DFT results

Crystal; Space group; System; Theory; Result
MnV11N6H2; Pm; -; r²SCAN+DMFT at 600 K, paramagnetic; "DMFT local moment m_loc on long timescales 1.47 μ_B; energy gap from paramagnetic DMFT 0.0 eV"
In2O7Tc2; Fd-3m, no. 227; double counting: following, bands: r2scan, kelvin: 600; r²SCAN+DMFT at 600 K, paramagnetic; "DMFT local moment m_loc on long timescales 2.64 μ_B; instantaneous on-site magnetic moment m_inst (DMFT) 2.88 μ_B"